Computed values

* TaHf4C5 (R-3m): r²SCAN average net Bader charge per Hf atom 2.06 e, average net Bader charge per Ta atom 2.05 e, average net Bader charge per C atom -2.06 e
* NaScCr2O8·2H2O (C2/c): r²SCAN average net Bader charge per Na atom 0.92 e, average net Bader charge per Sc atom 2.19 e, average net Bader charge per Cr atom 2.21 e, average net Bader charge per O atom -1.02 e, average net Bader charge per H atom 0.66 e